First-principles data

Task: estimate the transition-state theory on PBEsol result for a single Nb adatom on Ru(10-10) (remark: the same calculation in r2SCAN+rVV10 missed its lab check on barriers; the search for paths was incomplete).
Answer: rate per path of hopping in the easiest direction (25 °C) 3.4e+08 s⁻¹, rate per path of hopping in the easiest direction (100 °C) 2.3e+09 s⁻¹, rate per path of hopping in the easiest direction (250 °C) 2.1e+10 s⁻¹ and rate per path of hopping in the easiest direction (400 °C) 7.1e+10 s⁻¹

Q: What does r2SCAN give for Bi substituting for As at the As core of a 90° Shockley partial in AsGa (space group F4̄3m, cubic) (Burgers vector 1/6⟨112⟩, line along ⟨110⟩, glide plane (111), core structure: glide set, with the double-period reconstruction, one defect per 16.0 Å of line)?
A: The distance from Bi to its nearest atom (at the core, charge 0) is 2.65 Å, the Löwdin charge of Bi (at the core, charge 0) is 0.33 e, the distance of its best site from the core's centre (charge 0) is 0.6 Å and the excess Voronoi volume of its best site in the clean core (charge 0) is 2.9 %.

Task: estimate the DD-r2SCAN result for an As substitutional neighboring a Se substitutional in diamond cubic Si (in its lowest form at each charge).
Answer: relaxation volume (charge 0) 7.8 Å³, slope of the formation energy with tensile biaxial strain in the (001) plane (charge 0) -61 meV/%, slope of the formation energy with tensile strain under uniaxial stress along [110] (charge 0, minimum over orientations) -63 meV/% and slope of the formation energy with tensile strain under uniaxial stress along [110] (charge 0, maximum over orientations) 6 meV/%

Task: estimate the DD-r2SCAN result for Sb incorporated on the Hf sublattice in HfO₄Zr (space group Pc, monoclinic) (net spin 1 μB at charge 0 and 0 μB at charge -1) (remark: one charge is never the lowest (negative U)).
Answer: mass-weighted displacement ΔQ between the charge states (0/-1) 2.29 amu^½ Å and largest displacement of an atom between the charge states (0/-1) 0.19 Å

Task: estimate the r2SCAN result for the 21 non-hydroxyl O atoms (those within 4 Å of the defect) at an O vacancy holding two H (charge +2; as one H on metal and a hydroxyl; the missing O was bonded to 2 In and 2 Ga; nearest metals Ga at 1.8 Å, In at 2.4 Å, Ga at 2.4 Å, In at 2.4 Å and Ga at 3.4 Å) in amorphous In-Ga-O with In:Ga = 3:1 (remark: not checked against measurements; a learned potential made the glass; without the cell's charged background, about 0.2 eV higher per unit of positive charge).
Answer: mean initial-state O 1s binding-energy shift (relative to the same atoms without the defect) 0.08 eV

Task: estimate the r2SCAN+rVV10 result for a freestanding (010)-oriented ZrO₂ thin film 6 cation layers thick, cut from the ferroelectric orthorhombic Pca2_1 phase (polar axis c, 2×1 cell, bare, doped with 2 Al for Zr and 1 O vacancy per 54 Å² cell, dopants in the outermost cation layer) (remark: not checked against measurements; the k-mesh can miss a band edge).
Answer: ionisation energy (face near the dopants) 7.45 eV, ionisation energy (far face) 8.01 eV, electron affinity (face near the dopants) 3.41 eV, electron affinity (far face) 3.97 eV and computed band gap (counting any surface states) 4.04 eV

Q: What does ωB97X-D3(BJ) give for gaseous Ti(OtBu)4 (name: tetrakis(tert-butoxo)titanium)?
A: The zero-point energy is 13.790 eV.

Task: estimate the RPBE//r2SCAN+rVV10 result for the reaction Ga* + 3 F* + C2H6(g) → Ga vacancy + GaF2(C2H5)(g) + HF(g) at a top Ga atom (originally bonded to 5 F) on non-crystalline GaF₃ (1.39 nm² cell) (remark: r2SCAN+rVV10 missed its lab check on which materials etch; one site of one small amorphous model).
Answer: overall reaction energy per atom removed 2.24 eV

Task: estimate the HSE06 result for a near-interface oxygen vacancy in the a-HfO₂/a-SiO₂ stack with 2 La substituted for 2 Hf next to the vacancy (2.7 Å into the amorphous HfO2 from interface 1) (remark: one site in one model; shallow levels aren't counted; includes a wider rearrangement of the stack).
Answer: stable charge with the Fermi level at the VBM of amorphous HfO2 2 e and stable charge with the Fermi level at the CBM of amorphous HfO2 -2 e

Task: estimate the PBEsol result for the band of the Si-O stretch of OH bonded to Si (mixed with the motion of the slab's own bonds; the lower in wavenumber of 2 such; one mode per cell) at the reacting site after the step O-Ru(C5H5)* + H2O → O-Ru(OH)* + CpH (earlier: RuCp2 binds at O-H and loses Cp as CpH) on α-cristobalite SiO2(101) with 4.9 single silanols per nm² (1.6 nm² cell) (remark: such values missed their lab check in r2SCAN+rVV10; the product may have lower forms).
Answer: harmonic wavenumber 919 cm-1

Task: estimate the HSE06 result for Ga incorporated on the In sublattice neighboring an In vacancy in bixbyite In₂O₃ (in its lowest form at each charge) (remark: not checked against measurements).
Answer: transition level above valence band (0/-1) 2.18 eV, pressure coefficient of the transition level's height above the valence band (0/-1) -14 meV/GPa and pressure coefficient of the transition level's depth below the conduction band (0/-1) 51 meV/GPa

Task: estimate the r2SCAN+rVV10//rev-vdW-DF2 result for the surface reaction TaBr₅* + H* ⟶ TaBr₄* + HBr* over Si-terminated TaSi₂(101̄2) with 13.8 nm⁻² of preadsorbed H (1.53 nm² cell) (remark: the same calculation in rev-vdW-DF2 missed its lab check on clean surfaces' barriers; it may split as it lands; the surface itself rearranges; the barrier may be too high, as the path starts above the reactants' lowest state; the layer rearranges into a higher form than its reference, and a lower one may exist).
Answer: activation barrier from the separately adsorbed reactants 1.53 eV

Task: estimate the optB86b-vdW on r2SCAN geometries result for Co incorporated on the Al sublattice in Al₂Au (space group Fm3̄m, cubic) (rich limits set by the pure elements or spontaneous vacancies, ignoring other compounds) (remark: not checked against measurements).
Answer: solution energy (Au-rich, Co from bulk Co) 1.06 eV and solution energy (Al-rich, Co from bulk Co) 1.72 eV

Task: estimate the ωB97M-V//ωB97X-D3(BJ) result for fragmentation of the vapor-phase TiCl₄(py) complex on electron capture into a TiCl₄⁻ ion and a pyridine molecule (py: pyridine) (remark: not checked against measurements).
Answer: thermochemical threshold energy at 0 K -2.46 eV

Q: What does r2SCAN+rVV10 give for a wurtzite-phase Al₀.₆₇Sc₀.₃₃N(0001) layer between two platinum (111) contacts held at the same potential (8 cation planes thick, ordered alloy with zigzag chains of the rarer cation, fcc Pt strained to fit the film, abrupt single-domain model, with Ru in place of the metal of the electrode's first plane at its top interface, polarized toward the top interface, at the interface that the polarization points away from) (remark: not checked against measurements)?
A: The areal density of contacts from the film's Al to the electrode's Pt is 21.7 per nm², the shortest length of contacts from the film's Al to the electrode's Pt is 3.01 Å and the mean length of contacts from the film's Al to the electrode's Pt is 3.05 Å.

Q: What does ωB97M-V without VV10//ωB97X-D3(BJ) give for gaseous MnCp(CO)2(PH3) (name: dicarbonyl(cyclopentadienyl)(phosphine)manganese) (remark: not checked against measurements)?
A: The mean static electronic polarizability is 19.7 Å³.